First-principles data

Task: estimate the r2SCAN ΔSCF on r2SCAN+rVV10 geometries result for a surface Ag atom (bonded to 9 Ag, and to O of the adsorbate; level with the adsorbate-free surface's top heavy atom) beside the adsorbed product of the step MoO2Cl2 → MoO2Cl* + Cl* on bare Ag(111) surface (coverage 0.87 per nm²) (remark: its lab check passed, but had no case like this; the product may have lower forms).
Answer: binding energy of the Ag 3d5/2 photoemission line (zero at the Fermi level, calibrated using one measured line) 368.18 eV, Ag 3d5/2 chemical shift referenced to the substrate's own Ag 3d5/2 line -0.14 eV, initial-state part of BE(Ag 3d5/2) − BE(substrate Ag 3d5/2) -0.16 eV and final-state (screening) contribution to the Ag 3d5/2 binding energy shift from the substrate line 0.02 eV

Task: estimate the r2SCAN ΔSCF on r2SCAN+rVV10 geometries result for a surface Ti atom (bonded to 5 O, and to F of the adsorbate; 0.7 Å below the adsorbate-free surface's top heavy atom) beside intact adsorbed XeF2 on pristine (101) facet of anatase TiO2 (coverage 0.86 per nm²) (remark: its lab check passed, but had no case like this; at best metastable, as a reacted form is lower; less sure for a transition metal in a compound).
Answer: Ti 2p3/2 chemical shift referenced to the substrate's own Ti 2p3/2 line 0.07 eV, initial-state part of BE(Ti 2p3/2) − BE(substrate Ti 2p3/2) -0.15 eV and final-state (screening) contribution to the Ti 2p3/2 binding energy shift from the substrate line 0.22 eV

Task: estimate the ωB97X-D3(BJ) result for the transition state of the gas-phase abstraction Rh(EtCp)(CO)2 + H → Rh(cyclo[C(CH2CH2)CHCHCHCH])(CO)2 + H2 (doublet path).
Answer: breaking C–H bond length 1.40 angstrom, order of the breaking carbon-hydrogen bond from Mayer analysis 0.43, H···H distance (forming bond) 0.92 angstrom and H-H Mayer bond order (forming bond) 0.57

Task: estimate the HSE06-D3(BJ)//r2SCAN+rVV10 result for the reaction Hf* + 4 F* + 2 HNMe2(g) → Hf vacancy + HfF2(NMe2)2(g) + 2 HF(g) at a top Hf atom (originally bonded to 6 F) on non-crystalline HfOF2 (1.39 nm² cell) (remark: r2SCAN+rVV10 missed its lab check on which materials etch; one site of one small amorphous model).
Answer: energy change of the overall reaction per etched atom 4.68 eV

Task: estimate the LAK on r2SCAN geometries result for an O atom (bonded to 1 In and 3 Ga; 3.15 Å from the defect) at interstitial H (charge +1; as a hydroxyl; nearest metals Ga at 2.3 Å, In at 2.6 Å, Ga at 2.8 Å, Ga at 2.8 Å and Ga at 2.9 Å) in amorphous In-Ga-Zn-O (In:Ga:Zn = 1:2:1) (remark: such values missed their lab check; a learned potential made the glass).
Answer: ¹⁷O quadrupolar coupling constant C_Q 2.27 MHz

Q: What does HSE06 give for defect complex of an oxygen vacancy and an added fluorine atom near the a-Hf0.5Zr0.5O2/a-SiO2 heterointerface (0.3 Å into the amorphous Hf0.5Zr0.5O2 from interface 1) (remark: one site in one model; includes a wider rearrangement of the stack; its depth differs with its charge; not checked against measurements)?
A: The F binding energy with EF at the conduction band edge of a-Hf0.5Zr0.5O2 (free-atom reference, positive = bound) is 6.65 eV.

Task: estimate the r2SCAN+rVV10 result for initially clean rutile SnO2(110) with 3.1 adsorbed HF molecules per nm² (1.29 nm² cell) (remark: sensitive to the slab's thickness).
Answer: HOMO level of the slab's upper half relative to vacuum -8.15 eV and conduction band minimum of the slab's upper half relative to vacuum -5.87 eV

Task: estimate the ωB97M-V/SMD//B3LYP-D4 result for the first transition state of Sn-O bond breaking in the aqueous etching of SnO2 by H3PO4 (modeled with the Sn(OH)3-OSn(OH)3 cluster) (1 further explicit water, etchant at 1 mol/L, a path on which the metal first binds the new group; at this point: Sn-O forms).
Answer: WBI(Sn–O_leaving) 0.73, charge of the central Sn in Knizia's intrinsic atomic orbital scheme 2.00 e, IAO partial charge of the leaving oxygen atom -1.02 e and Sn-O Wiberg bond order (forming bond) 0.07

Q: What does harmonic transition-state theory on RPBE//rev-vdW-DF2 give for the reaction Ir(C2H4)2(acac)* → Ir(CH3C(O)CC(CH3)O)(C2H4)2* + H* on Ir(211) precovered with 6.6 CH3 per nm² (1.82 nm² cell, acac: acetylacetonate) (remark: the barrier may be far too high, as the path may not begin at the reactant's lowest pose; DFT didn't follow the whole path; may be too fast, as any rise to the separated fragments isn't counted)?
A: The log10(reaction probability per collision from the gas) at 300 °C, site blocking by the layer ignored is -45.6.

Task: estimate the r²SCAN result for an O atom (bonded to 2 Ga and 1 Zn; 3.27 Å from the defect) at an O vacancy holding two H (charge +2; as one H on metal and a hydroxyl; the missing O was bonded to 3 Ga; nearest metals Ga at 1.8 Å, Ga at 1.8 Å, Ga at 2.5 Å, Ga at 3.3 Å and Ga at 3.4 Å) in non-crystalline Ga-Zn oxide of metal composition Ga:Zn = 5:1 (remark: such values missed their lab check; a learned potential made the glass; the sign means little, as η is near 1).
Answer: ¹⁷O quadrupolar coupling constant C_Q -3.67 MHz and asymmetry parameter η of the electric field gradient tensor 0.98

Task: estimate the rev-vdW-DF2//r2SCAN+rVV10 result for the reaction Mg(SCH3)* + F* → Mg vacancy + MgF(SCH3)(g) at a top Mg atom (originally bonded to 5 F) on (110) facet of MgF2 (1.58 nm² cell) (remark: not checked against measurements).
Answer: energy change on desorption of the etch product 4.82 eV

Task: estimate the r²SCAN result for an O atom (bonded to 2 In and 1 Ga; 3.99 Å from the defect) at interstitial H (charge +1; as a hydroxyl; nearest metals In at 2.4 Å, In at 2.4 Å, In at 2.8 Å, In at 2.9 Å and In at 2.9 Å) in amorphous In-Ga oxide (In:Ga = 3:1) (remark: not checked against measurements; a learned potential made the glass; without the cell's charged background, about 0.2 eV higher per unit of positive charge; with the core hole its sign may differ).
Answer: initial-state contribution to the O 1s binding energy shift from the average over O atoms in the defect-free film -0.30 eV and initial-state contribution to the O 1s binding energy shift, referenced to the same atom with no defect present 0.34 eV